DFT results

With r2SCAN molecular dynamics, we obtain for the Si PKA in SiC (P6₃mc, no. 186) (4H polytype, on one of the polytype's inequivalent sites, bonded to 4 C, 192-atom cell at 0 K, kicked about 3° off the line of one of its bonds, away from that neighbour, 69° from pointing at a bonded neighbour, 69° from the c axis, on a line that passes 1.6 Å from the C atom 3.2 Å ahead, one trajectory after a recoil of 24.8 eV) an E_kin of the PKA at 3.45 fs of 23.01 eV, an E_kin of the PKA at 5.18 fs of 21.48 eV, an E_kin of the PKA at 7.87 fs of 19.07 eV, an E_kin of the PKA at 11.68 fs of 15.07 eV, an E_kin of the PKA at 17.05 fs of 8.88 eV and an E_kin of the PKA at 25.52 fs of 3.52 eV.
Calculations on the O PKA in HfO₂ (monoclinic baddeleyite structure, axes a < b < c, β = 99°, bonded to 4 Hf, 192-atom cell at 0 K, kicked about 3° off [001], 50° from pointing at a bonded neighbour, on a line that passes 0.2 Å from the O atom 2.6 Å ahead, one trajectory after a recoil of 20.6 eV) with r2SCAN molecular dynamics (remark: may be off, as a trajectory didn't conserve energy well) yield an E_kin of the PKA at 2.88 fs of 19.06 eV, an E_kin of the PKA at 3.62 fs of 18.16 eV, an E_kin of the PKA at 5.98 fs of 14.20 eV, an E_kin of the PKA at 8.74 fs of 9.33 eV, an E_kin of the PKA at 12.18 fs of 6.03 eV and an E_kin of the PKA at 19.37 fs of 3.23 eV.
Calculations on the O PKA in SiO₂ (α-quartz structure, bonded to 2 Si, 180-atom cell at 0 K, kicked along [-0.37 -0.63 1 -0.83], 23° from pointing at a bonded neighbour, on a line that passes 0.6 Å from the Si atom 1.5 Å ahead, one trajectory after a recoil of 35.7 eV) with r2SCAN molecular dynamics yield an E_kin of the PKA at 27.61 fs of 1.40 eV, an E_kin of the PKA at 41.57 fs of 2.32 eV, an E_kin of the PKA at 61.98 fs of 2.09 eV, an E_kin of the PKA at 92.8 fs of 1.19 eV, an E_kin of the PKA at 140.28 fs of 0.49 eV and an E_kin of the PKA at 209.81 fs of 0.29 eV.
Calculations on a recoiling N atom in Si3N4 (β-Si3N4 structure, off the threefold axes, bonded to 3 Si, 182-atom cell at 0 K, kicked along [-0.03 -0.1 0.13 1], 60° from pointing at a bonded neighbour, on a line that passes 0.3 Å from the Si atom 3.4 Å ahead, one trajectory after a recoil of 56.3 eV) with r2SCAN molecular dynamics yield an E_kin of the PKA at 2.43 fs of 51.92 eV, an E_kin of the PKA at 3.67 fs of 48.90 eV, an E_kin of the PKA at 5.37 fs of 44.53 eV, an E_kin of the PKA at 7.62 fs of 38.50 eV, an E_kin of the PKA at 11.89 fs of 3.70 eV and an E_kin of the PKA at 17.38 fs of 8.34 eV.
With r2SCAN molecular dynamics, we obtain for the Si PKA in ordered Si₀.₅Ge₀.₅ (F-43m, no. 216) (bonded to 4 Ge, 144-atom cell at 0 K, kicked along [-1 -0.72 0.65], 11° from pointing at a bonded neighbour, on a line that passes 0.5 Å from the Ge atom 2.4 Å ahead, one trajectory after a recoil of 20.6 eV) an E_kin of the PKA at 36.88 fs of 2.15 eV, an E_kin of the PKA at 56.29 fs of 1.74 eV, an E_kin of the PKA at 82.65 fs of 1.28 eV, an E_kin of the PKA at 123.21 fs of 1.88 eV, an E_kin of the PKA at 186.91 fs of 0.30 eV and an E_kin of the PKA at 279.3 fs of 0.45 eV.